formula  method  length of the breaking Zr-Cl bond in the transition state [Å]  magnitude of the imaginary vibrational wavenumber at the saddle point, slab kept rigid [cm-1]  net Bader charge of the adsorbate at the transition state [e]  zero-point energy correction to the forward activation energy [eV]
reaction ZrCl3* → ZrCl2* + Cl* on Si-terminated ZrSi2(021) (axes c < a < b)  rev-vdW-DF2  3.36  128  -0.19  -0.01